{"formula": "ZnAgMg2Ba", "sg": "#107", "xc": "PET-MAD-S 1.6 (machine-learned potential)", "energy of formation [eV/atom]": -0.21}
{"formula": "RbO2F2", "sg": "#12", "xc": "hybrid DFT (HSE06)", "remark": "doubtful: it includes the strain energy of another functional's geometry", "energy of formation [eV/atom]": -0.77}
{"formula": "La4BiSb2Te", "sg": "P-1", "xc": "PET-OMat-S (machine-learned potential)", "energy of formation [eV/atom]": -1.32}
{"formula": "NiV2S4", "sg": "C2/m", "xc": "DFT (PBEsol)", "energy of formation [eV/atom]": -0.94}
{"formula": "Mo3Ta4", "sg": "#12", "xc": "MACE-MPA-0 (machine-learned potential)", "energy of formation [eV/atom]": -0.17}
{"formula": "cubic SnCa2", "sg": "#225", "xc": "PBEsol+D3(BJ)", "remark": "doubtful: it includes the strain energy of another functional's geometry", "energy of formation [eV/atom]": -0.66}
{"formula": "Au10MoRe", "sg": "#44", "xc": "DFT (r2SCAN)", "energy of formation [eV/atom]": 0.31}
{"formula": "Mg6Bi2N", "sg": "Fm-3m", "xc": "DFT (PBEsol)", "energy of formation [eV/atom]": -0.36}